First-principles data

[rev-vdW-DF2] 1T-PtSe2 (P-3m1), 2D form, 5 monolayers: work function = 4.83 eV
[DFT (PBE)] (010) FeAs2 surface (Pnnm), 14.7 Å thick film: work function = 4.79 eV